Within r²SCAN-D4//ωB97X-D3(BJ), the gas-phase dissociative electron attachment e⁻ + Zr(MeCp)Me(OMe) → ZrMe(OMe) + MeCp⁻ (remark: not checked against measurements; a ground state's spin is unsure) is found to have a thermochemical threshold energy at 0 K of 2.89 eV. Within RPBE ΔSCF on r²SCAN+rVV10 geometries, a C atom (bonded to 3 H and O; one of 4 alike) of intact adsorbed Hf(OMe)4 on bare (110)-oriented tungsten surface (coverage 0.88 per nm²) (remark: not checked against measurements) is found to have a core-level C 1s binding-energy shift (relative to C bonded to 3 H and O in gaseous Hf(OMe)4, after adding the adsorbate-free surface's work function) of -1.14 eV. A Co-for-N substitution in ZrN (Fm-3m) (rich limits set by the pure elements or spontaneous vacancies, ignoring other compounds) was studied in optB86b-vdW on r²SCAN geometries (remark: not checked against measurements), where its solution energy (Zr-rich, Co from bulk Co) equals 1.66 eV and its solution energy (N-rich, Co from bulk Co) equals 4.48 eV. the reaction CH3NH* → CH2NH* + H* on Co/Si-terminated CoSi2(110) was studied in harmonic transition-state theory on optB88-vdW//rev-vdW-DF2 (remark: the same calculation in rev-vdW-DF2 missed its lab check on barriers), where its log10 of the forward rate constant in s⁻¹ (200 °C) equals 2.3, its log10 of the forward rate constant in s⁻¹ (300 °C) equals 4.1, its log10 of the forward rate constant in s⁻¹ (400 °C) equals 5.3 and its log10 of the backward rate constant in s⁻¹ (300 °C, per site at unit coverages) equals 6.7.